Calculated properties

| formula | space group | system | theory | result |
|---|---|---|---|---|
| trigonal Mg2ZrO3 | P-3m1, no. 164 | - | r2SCAN | magnetic moment 0.0 μB/atom |
| monoclinic PtGaSbS6 | P2_1/m, no. 11 | no spin | r²SCAN+rVV10 | ΔH_f -0.4 eV per atom |
| rhombohedral Bi2MnSnS6 | R3, no. 146 | - | r²SCAN+rVV10 | density 5.47 g/cm^3; ΔE vs. competing phases 75 meV atom⁻¹; cohesive energy per atom 3.58 eV per atom |
| tetragonal ordered Sc0.2In0.8N | I4/m, no. 87 | - | r2SCAN | density 7.69 g/cm^3; ΔE vs. competing phases 165 meV atom⁻¹; cohesive energy per atom 4.11 eV per atom |
| tetragonal TlRuO4 | P4_2/mmc, no. 131 | - | r2SCAN | density 7.15 g/cm^3; ΔE vs. competing phases 124 meV atom⁻¹; cohesive energy per atom 4.12 eV per atom; DOS(E_F) 0.24 per eV per atom |
| ScPt2Zn | Fm-3m | (111) surface | r2SCAN | surface energy σ 1.5 J/m2 |
| monoclinic YZrIrO6 | P2_1/c, no. 14 | - | r2SCAN | atomic volume 12 Å³/atom |
| Pb2Ta2O7 | Ima2 | - | HSE06 | calculated direct band gap 3.65 eV; calculated E_gap with SO coupling 3.35 eV |
| Fe2PdSi2 | C2/m | - | r2SCAN | atomic volume 14 Å³/atom |
| orthorhombic NO2(210) | Pnma, no. 62 | - | r²SCAN+rVV10 | surface energy σ 0.2 J/m2 |
| CdBeSe2 | Pna21 | (010) surface | r2SCAN | surface energy σ 0.4 J/m2 |
| monoclinic La2TiAu4O2 | P2_1/m, no. 11 | - | r2SCAN | magnetic moment 0.0 μB/atom |